Q: What does r²SCAN give for Ti2PdPtAl2 (P-6m2, no. 187)?
A: The plasma frequency is 3.05 eV, the vF,rms is 3.53 ×10⁵ m/s, the ρλ is 19.9 ×10⁻¹⁶ Ω m², the smallest principal plasma frequency is 2.33 eV, the ωp,max is 3.35 eV and the electrical resistivity times electron mean free path (ρ·λ) for transport along the best axis is 17.0 ×10⁻¹⁶ Ω m².

Task: estimate the r²SCAN result for Ca2NpTaN5 (Cmc21, no. 36).
Answer: magnetic moment per atom 0.00 μB/atom

Task: estimate the r²SCAN result for Ta4Nb4Ru (I4/mmm, no. 139).
Answer: Ta 5d orbital occupancy per atom 3.9, occupied Ta 5d band centre relative to EF -2.01 eV, Nb 4d orbital occupancy per atom 4.3, occupied Nb 4d band centre relative to EF -1.69 eV, Ru 4d orbital occupancy per atom 7.3 and occupied Ru 4d band centre relative to EF -2.85 eV

Task: estimate the r²SCAN result for SrCa2YAu4 (R-3m, no. 166).
Answer: absolute value of eQV_zz/h at the calcium nucleus 0.376 MHz and highest Ca NQR frequency 0.081 MHz

Task: estimate the r²SCAN result for Nd5Ir2 (C2/c, no. 15).
Answer: DOS at the Fermi level (SOC included) 0.94 per eV per atom

Q: What does HSE06 give for yttrium borate (Pnma, no. 62)?
A: The computed band gap is 6.67 eV.

Task: estimate the r²SCAN result for Mg4Ir2AlSi (P-6m2, no. 187).
Answer: nearest-neighbour Ir–Al distance 2.43 Å, nearest-neighbour Ir–Si distance 2.43 Å and nearest-neighbour spacing d(Mg–Mg) 2.83 Å

Q: What does r²SCAN+U+rVV10 give for RbLiCuBr4 (P-1, no. 2)?
A: The distance to the convex hull is 41 meV per atom and the mass per unit volume is 3.90 g/cm^3.

Q: What does r²SCAN give for Ba3Ru2Sn7 (Cmmm, no. 65)?
A: The CIE L* is 74, the a* (CIELAB colour) is 1, the b* value is 2 and the C* is 2.

Q: What does HSE06 give for TlYSe2 (P63/mmc, no. 194)?
A: The computed smallest direct gap is 2.84 eV, the computed fundamental gap including spin–orbit effects is 1.53 eV and the computed minimum vertical band gap in the presence of SOC is 2.66 eV.

Q: What does r²SCAN give for TaNbIrPd (Pmmm, no. 47)?
A: The absolute value of eQV_zz/h at the niobium nucleus is 15.2 MHz, the highest Nb NQR frequency is 2.45 MHz, the Pd-site Vzz is -1.59 ×10²¹ V/m², the asymmetry parameter η of the Pd EFG tensor is 0.05, the absolute value of eQV_zz/h at the palladium nucleus is 25.3 MHz and the highest Pd NQR frequency is 7.60 MHz.

Task: estimate the r²SCAN result for Nb5Cu4Ge4 (I4/m, no. 87).
Answer: plasma frequency 2.44 eV, vF,rms 3.44 ×10⁵ m/s, ρλ 29.5 ×10⁻¹⁶ Ω m², smallest principal plasma frequency 2.12 eV, ωp,max 2.97 eV and electrical resistivity times electron mean free path (ρ·λ) for transport along the best axis 20.7 ×10⁻¹⁶ Ω m²